Task: estimate the DFT-r2SCAN result for Sr2YbSbO6 in P21/c.
Answer: opposite-spin valence band edge below the VBM 0.45 eV and CBM offset between the two spin channels 2.97 eV

Task: estimate the r²SCAN+rVV10 result for K₂NiVSe₄ in Fddd.
Answer: EFG V_zz (K) 0.87 ×10²¹ V/m², asymmetry parameter η of the K EFG tensor 1, K NQCC (absolute value) 1.27 MHz, highest ν_NQR(K) 0.733 MHz, EFG V_zz (Ni) -12.8 ×10²¹ V/m² and asymmetry parameter η of the Ni EFG tensor 0.20